Computed values

Crystal & Case & Method & Remark & Result \\
\hline
amorphous InGaZnO4 & In atom (bonded to 6 O; to 5 O without the defect; 3.70 Å from the defect) at an O vacancy holding one H (charge -1; as H on metal; the missing O was bonded to 1 In, 2 Ga and 1 Zn; nearest metals Ga at 1.8 Å, Ga at 2.1 Å, In at 2.3 Å, Zn at 2.4 Å and In at 3.7 Å) & HSE06 on r²SCAN geometries & such values missed their lab check, which had only other elements; a learned potential made the glass; metals trap two of the electrons, and in HSE06 such forms are almost never as stable as charge +1 & ¹¹⁵In nuclear quadrupole coupling constant (C_Q) -281 MHz \\
non-crystalline In–Ga–Zn oxide with [In]:[Ga]:[Zn] = 3:1:2 & In atom (bonded to 6 O; to 5 O without the defect; 3.97 Å from the defect) at an O vacancy (charge +2; the missing O was bonded to 1 In, 2 Ga and 1 Zn; nearest metals Zn at 2.0 Å, In at 2.1 Å, Ga at 2.2 Å, Ga at 2.3 Å and In at 3.7 Å) & HSE06 on r²SCAN geometries & such values missed their lab check, which had only other elements; a learned potential made the glass; includes a lasting rearrangement of the glass & ¹¹⁵In nuclear quadrupole coupling constant (C_Q) -436 MHz \\
amorphous In-Ga oxide (In:Ga = 1:1) & In atom (neighbours O at 2.13, 2.13, 2.24, 2.30 and 2.37 Å; H at 1.88 Å; nearest metal In at 3.15 Å; 1.88 Å from the defect) at an O vacancy holding one H (charge +1; as H on metal; the missing O was bonded to 2 In and 1 Ga; nearest metals In at 1.8 Å, In at 2.0 Å, Ga at 2.8 Å, In at 3.6 Å and Ga at 3.7 Å) & r2SCAN & such values missed their lab check, which had only other elements; a learned potential made the glass; includes a lasting rearrangement of the glass; the sign means little, as η is near 1 & ¹¹⁵In nuclear quadrupole coupling constant (C_Q) 221 MHz; asymmetry ηQ of the quadrupole coupling tensor 0.96 \\
non-crystalline In–Ga–Zn oxide with [In]:[Ga]:[Zn] = 1:3:6 & In atom (bonded to 5 O at 2.04 to 2.25 Å), melt-quench model no. 4, without defects & LAK on r²SCAN geometries & such values missed their lab check, which had only other elements; a learned potential made the glass & ¹¹⁵In nuclear quadrupole coupling constant (C_Q) 239 MHz \\
non-crystalline In–Ga–Zn oxide with [In]:[Ga]:[Zn] = 4:2:3 & In atom (bonded to 5 O at 2.04 to 2.20 Å), melt-quench model no. 1, without defects & r2SCAN & such values missed their lab check, which had only other elements; a learned potential made the glass & ¹¹⁵In nuclear quadrupole coupling constant (C_Q) -130 MHz; asymmetry ηQ of the quadrupole coupling tensor 0.61 \\
amorphous In-Ga-Zn oxide (In:Ga:Zn = 3:1:1) & In atom (bonded to 5 O; 3.86 Å from the defect) at an O vacancy holding two H (charge +2; as one H on metal and a hydroxyl; the missing O was bonded to 3 In; nearest metals In at 1.8 Å, In at 2.5 Å, In at 2.7 Å, Zn at 3.3 Å and In at 3.5 Å) & HSE06 on r²SCAN geometries & such values missed their lab check, which had only other elements; a learned potential made the glass; the sign means little, as η is near 1 & ¹¹⁵In nuclear quadrupole coupling constant (C_Q) 102 MHz \\
non-crystalline In–Ga–Zn oxide with [In]:[Ga]:[Zn] = 1:2:1 & In atom (bonded to 5 O at 2.01 to 2.23 Å), melt-quench model no. 4, without defects & r2SCAN & such values missed their lab check, which had only other elements; a learned potential made the glass & ¹¹⁵In nuclear quadrupole coupling constant (C_Q) -267 MHz; asymmetry ηQ of the quadrupole coupling tensor 0.73 \\
amorphous In2O3 & In atom (bonded to 6 O at 2.12 to 2.40 Å), defect-free, quenched sample 1 & LAK on r²SCAN geometries & such values missed their lab check, which had only other elements; a learned potential made the glass & ¹¹⁵In nuclear quadrupole coupling constant (C_Q) -180 MHz \\
amorphous In-Ga oxide (In:Ga = 3:1) & In atom (bonded to 6 O; 3.74 Å from the defect) at an O vacancy holding two H (charge +2; as one H on metal and a hydroxyl; the missing O was bonded to 1 In and 2 Ga; nearest metals Ga at 1.7 Å, Ga at 2.2 Å, In at 2.4 Å, In at 3.2 Å and Ga at 3.4 Å) & HSE06 on r²SCAN geometries & such values missed their lab check, which had only other elements; a learned potential made the glass; includes a lasting rearrangement of the glass & ¹¹⁵In nuclear quadrupole coupling constant (C_Q) -241 MHz \\
non-crystalline In–Ga–Zn oxide with [In]:[Ga]:[Zn] = 1:3:2 & In atom (bonded to 4 O at 2.01 to 2.12 Å), melt-quench model no. 1, without defects & r2SCAN & such values missed their lab check, which had only other elements; a learned potential made the glass & ¹¹⁵In nuclear quadrupole coupling constant (C_Q) -278 MHz; asymmetry ηQ of the quadrupole coupling tensor 0.44 \\
a-In-Zn-O (cation ratio In:Zn = 1:3) & In atom (bonded to 5 O; to 6 O without the defect; 2.67 Å from the defect) at an O vacancy (charge +2; the missing O was bonded to 3 In and 1 Zn; nearest metals Zn at 1.7 Å, In at 2.6 Å, In at 2.7 Å, In at 2.8 Å and Zn at 3.2 Å) & LAK on r²SCAN geometries & such values missed their lab check, which had only other elements; a learned potential made the glass; includes a lasting rearrangement of the glass & ¹¹⁵In nuclear quadrupole coupling constant (C_Q) 171 MHz \\
amorphous In-Ga-Zn oxide (In:Ga:Zn = 2:3:1) & In atom (with a share of the trapped electrons; neighbours O at 2.08, 2.15 and 2.20 Å; nearest metal Ga at 2.75 Å; 1.77 Å from the defect) at an O vacancy (charge 0; the missing O was bonded to 1 In and 3 Ga; nearest metals In at 1.8 Å, Ga at 2.0 Å, Ga at 2.3 Å, Ga at 2.3 Å and Zn at 3.5 Å) & LAK on r²SCAN geometries & such values missed their lab check, which had only other elements; a learned potential made the glass & ¹¹⁵In nuclear quadrupole coupling constant (C_Q) -298 MHz; asymmetry ηQ of the quadrupole coupling tensor 0.69 \\
amorphous In-Zn oxide (In:Zn = 1:1) & In atom (bonded to 5 O; 2.07 Å from the defect) at an O vacancy (charge +2; the missing O was bonded to 1 In and 3 Zn; nearest metals Zn at 1.9 Å, In at 2.1 Å, Zn at 2.2 Å, Zn at 3.1 Å and Zn at 3.2 Å) & r2SCAN & such values missed their lab check, which had only other elements; a learned potential made the glass & ¹¹⁵In nuclear quadrupole coupling constant (C_Q) -320 MHz; asymmetry ηQ of the quadrupole coupling tensor 0.17 \\
non-crystalline In–Ga–Zn oxide with [In]:[Ga]:[Zn] = 5:1:6 & In atom (bonded to 6 O; 3.06 Å from the defect) at interstitial H (charge -1; as a hydroxyl; nearest metals Zn at 2.3 Å, Zn at 2.4 Å, In at 2.7 Å, In at 2.7 Å and In at 3.1 Å) & HSE06 on r²SCAN geometries & such values missed their lab check, which had only other elements; a learned potential made the glass; metals trap two of the electrons, and in HSE06 such forms are almost never as stable as charge +1; includes a lasting rearrangement of the glass & ¹¹⁵In nuclear quadrupole coupling constant (C_Q) -212 MHz \\
non-crystalline In–Ga–Zn oxide with [In]:[Ga]:[Zn] = 4:1:1 & In atom (with a share of the trapped electrons; neighbours O at 2.18, 2.21, 2.27 and 2.55 Å; nearest metal In at 2.73 Å; 3.71 Å from the defect) at an O vacancy holding one H (charge -1; as H on metal; the missing O was bonded to 3 In and 1 Zn; nearest metals Zn at 1.6 Å, In at 2.1 Å, In at 2.2 Å, In at 3.6 Å and In at 3.7 Å) & LAK on r²SCAN geometries & such values missed their lab check, which had only other elements; a learned potential made the glass; it may ionize in a larger cell; metals trap two of the electrons, and in HSE06 such forms are almost never as stable as charge +1; includes a lasting rearrangement of the glass & ¹¹⁵In nuclear quadrupole coupling constant (C_Q) -353 MHz; asymmetry ηQ of the quadrupole coupling tensor 0.77 \\
non-crystalline In–Ga–Zn oxide with [In]:[Ga]:[Zn] = 2:2:1 & In atom (bonded to 6 O at 2.12 to 2.27 Å), melt-quench model no. 1, without defects & HSE06 on r²SCAN geometries & such values missed their lab check, which had only other elements; a learned potential made the glass & ¹¹⁵In nuclear quadrupole coupling constant (C_Q) 175 MHz \\
non-crystalline In–Ga–Zn oxide with [In]:[Ga]:[Zn] = 1:1:4 & In atom (neighbours O at 2.08, 2.10, 2.14, 2.18 and 2.41 Å; nearest metal Zn at 3.23 Å; 2.12 Å from the defect) at an O vacancy (charge +2; the missing O was bonded to 1 In, 1 Ga and 1 Zn; nearest metals Ga at 1.9 Å, In at 2.1 Å, Zn at 2.3 Å, Zn at 3.2 Å and Zn at 3.3 Å) & LAK on r²SCAN geometries & such values missed their lab check, which had only other elements; a learned potential made the glass; includes a lasting rearrangement of the glass & ¹¹⁵In nuclear quadrupole coupling constant (C_Q) -185 MHz; asymmetry ηQ of the quadrupole coupling tensor 0.66 \\
non-crystalline In–Ga–Zn oxide with [In]:[Ga]:[Zn] = 2:1:2 & In atom (bonded to 4 O; to 5 O without the defect; 3.64 Å from the defect) at interstitial H (charge -1; as H on metal; nearest metals In at 1.8 Å, Zn at 1.8 Å, In at 3.0 Å, Zn at 3.1 Å and Zn at 3.2 Å) & HSE06 on r²SCAN geometries & such values missed their lab check, which had only other elements; a learned potential made the glass; usually not the lowest form at this charge & ¹¹⁵In nuclear quadrupole coupling constant (C_Q) 207 MHz \\
a-In-Ga-O (cation ratio In:Ga = 1:2) & In atom (with a share of the trapped electrons; neighbours O at 2.32, 2.33, 2.38, 2.43 and 2.61 Å; nearest metal In at 3.11 Å; 3.54 Å from the defect) at interstitial H (charge -1; as a hydroxyl; nearest metals Ga at 2.5 Å, In at 2.6 Å, Ga at 2.7 Å, In at 2.7 Å and In at 3.5 Å) & HSE06 on r²SCAN geometries & such values missed their lab check, which had only other elements; a learned potential made the glass; metals trap two of the electrons, and in HSE06 such forms are almost never as stable as charge +1; includes a lasting rearrangement of the glass; the sign means little, as η is near 1 & ¹¹⁵In nuclear quadrupole coupling constant (C_Q) -230 MHz; asymmetry ηQ of the quadrupole coupling tensor 0.92 \\
non-crystalline In–Ga–Zn oxide with [In]:[Ga]:[Zn] = 2:1:1 & In atom (with a share of the trapped electrons; neighbours O at 2.16, 2.18, 2.22 and 2.26 Å; nearest metal In at 2.80 Å; 3.87 Å from the defect) at interstitial H (charge -1; as a hydroxyl; nearest metals In at 2.6 Å, In at 2.7 Å, Zn at 2.8 Å, Ga at 2.8 Å and Zn at 3.2 Å) & HSE06 on r²SCAN geometries & such values missed their lab check, which had only other elements; a learned potential made the glass; it may ionize in a larger cell; metals trap two of the electrons, and in HSE06 such forms are almost never as stable as charge +1 & ¹¹⁵In nuclear quadrupole coupling constant (C_Q) -308 MHz; asymmetry ηQ of the quadrupole coupling tensor 0.79 \\
a-In-Zn-O (cation ratio In:Zn = 5:1) & In atom (bonded to 6 O; 2.89 Å from the defect) at interstitial H (charge +1; as a hydroxyl; nearest metals In at 2.6 Å, In at 2.7 Å, In at 2.9 Å, In at 3.0 Å and In at 3.2 Å) & LAK on r²SCAN geometries & such values missed their lab check, which had only other elements; a learned potential made the glass; the sign means little, as η is near 1 & ¹¹⁵In nuclear quadrupole coupling constant (C_Q) 181 MHz \\
non-crystalline In–Ga–Zn oxide with [In]:[Ga]:[Zn] = 1:1:2 & In atom (bonded to 6 O; to 5 O without the defect; 3.84 Å from the defect) at an O vacancy (charge +2; the missing O was bonded to 3 In and 1 Zn; nearest metals In at 2.1 Å, In at 2.2 Å, Zn at 2.4 Å, In at 2.8 Å and Zn at 3.5 Å) & r2SCAN & such values missed their lab check, which had only other elements; a learned potential made the glass; includes a lasting rearrangement of the glass & ¹¹⁵In nuclear quadrupole coupling constant (C_Q) 157 MHz; asymmetry ηQ of the quadrupole coupling tensor 0.38 \\
a-In-Ga-O (cation ratio In:Ga = 1:5) & In atom (bonded to 5 O; to 6 O without the defect; 3.24 Å from the defect) at interstitial H (charge +1; as a hydroxyl; nearest metals Ga at 2.3 Å, Ga at 2.4 Å, Ga at 2.5 Å, In at 3.1 Å and In at 3.2 Å) & LAK on r²SCAN geometries & such values missed their lab check, which had only other elements; a learned potential made the glass & ¹¹⁵In nuclear quadrupole coupling constant (C_Q) 324 MHz \\
non-crystalline In–Ga–Zn oxide with [In]:[Ga]:[Zn] = 3:2:1 & In atom (bonded to 6 O; 3.85 Å from the defect) at interstitial H (charge -1; as a hydroxyl; nearest metals Ga at 2.4 Å, In at 2.8 Å, In at 2.9 Å, In at 3.1 Å and Ga at 3.1 Å) & HSE06 on r²SCAN geometries & such values missed their lab check, which had only other elements; a learned potential made the glass; metals trap two of the electrons, and in HSE06 such forms are almost never as stable as charge +1; includes a lasting rearrangement of the glass & ¹¹⁵In nuclear quadrupole coupling constant (C_Q) 200 MHz \\